Simulation summary

We ran LC-ωPBE-D3(BJ)/SMD//B3LYP-D4 on Si nitride Si-N bond cleavage by F⁻ (Si(NH₂)₂F-NHSiH₃ cluster, water as solvent) (associative pathway, 2 additional explicit waters, etchant concentration 1 mol/L) (remark: this method missed its lab check) and found that its ΔG(INT3, adduct) vs. separated reactants at 25 °C is 21.9 kJ mol⁻¹, its Gibbs free energy of the fourth intermediate (adduct) relative to the separated reactants at 25 °C is 56.8 kJ mol⁻¹, its Gibbs energy of the fifth transition state relative to the separated reactants (Si-N breaks and H transfer, 25 °C) is 62.2 kJ/mol and its G_rel of the product complex (25 °C, reference: infinitely separated reactants) is -14.6 kJ mol⁻¹. When the reaction C2H5* + H* → C2H6(g) (recombinative desorption) at two bonded surface atoms (Al-C2H5 and N-H) on otherwise clean (101̄0)-oriented AlN surface (1.23 nm² simulation cell) is calculated with ωB97M-V//r2SCAN+rVV10 (remark: not checked against measurements), the ΔE_rxn (separated products) is 1.68 eV, the pre-desorption reaction energy (to adsorbed products) is 1.14 eV and the energy required to desorb the gaseous product is 0.54 eV.